{"compound": "Sr4BaS5", "space_group": "I4/mmm, no. 139", "method": "LDA", "volume [Å³ per atom]": 26.8}
{"compound": "magnetite (iron(II,III) oxide)", "space_group": "Fd-3m, no. 227", "system": "+3% uniaxial deformation along [001]", "method": "r²SCAN", "remark": "without LO-TO splitting", "highest optical phonon frequency at Γ [cm-1]": 610, "experimental value": "unstrained Fe3O4 (magnetite, Fd-3m): highest zone-centre phonon 664.9 cm⁻¹ (A1g Raman mode, Lorentzian fit, Raman spectroscopy)"}
{"compound": "TaNbMo6", "space_group": "P4/mmm, no. 123", "method": "HSE06", "remark": "without LO-TO splitting", "highest optical phonon frequency at Γ [cm-1]": 272}
{"compound": "AgCu2I4", "space_group": "P-42m", "system": "-2.4% biaxial strain in the (001) plane", "method": "r²SCAN", "out-of-plane strain normal to (001) [%]": 3.577}
{"compound": "zinc telluride", "space_group": "P3m1, no. 156", "method": "HSE06", "lowest zone-center optical phonon frequency (negative if imaginary) [cm-1]": 17.50}
{"compound": "Li2WOF5", "space_group": "Cm, no. 8", "method": "r²SCAN", "lowest zone-center optical phonon frequency (negative if imaginary) [cm-1]": 172.1}
{"compound": "Na3InI2Cl4", "space_group": "P-1, no. 2", "method": "r²SCAN", "ΔE_f [eV per atom]": -1.60}
{"compound": "YCuS2", "space_group": "P3m1, no. 156", "method": "r²SCAN", "lowest zone-center optical phonon frequency (negative if imaginary) [cm-1]": 84.54}
{"compound": "TiTaRuAl5", "space_group": "P4/mmm, no. 123", "method": "SevenNet-l3i5 (machine-learned potential)", "elastic stiffness constant C11 [GPa]": 130.0, "elastic stiffness constant C12 [GPa]": 134.2, "elastic stiffness constant C13 [GPa]": 97.99, "elastic stiffness constant C33 [GPa]": 146.9, "elastic stiffness constant C44 [GPa]": 25.79}
{"compound": "TiPtPdZn", "space_group": "I-4m2", "system": "on the lattice of ScPtPdZn", "method": "revTPSS", "DOS within ~0.2 eV of E_F [states/eV per atom]": 0.616, "mean magnitude of the group velocity on the Fermi surface [10⁵ m/s]": 2.159}
{"compound": "InBSb2", "space_group": "P-4m2", "method": "TPSS", "remark": "doubtful: it includes the strain energy of another functional's geometry", "ΔE_f [eV per atom]": 0.39}
{"compound": "Na4AgI5", "space_group": "Immm, no. 71", "method": "HSE06", "crystallographic density D_x [g/cm³]": 4.199, "mean nearest-neighbour distance [angstrom]": 3.170, "cell parameter a [angstrom]": 4.530, "b-axis lattice constant [angstrom]": 6.430, "c lattice constant [angstrom]": 22.66, "⟨d⟩ from the Ag site to its 6 NNs [angstrom]": 3.139}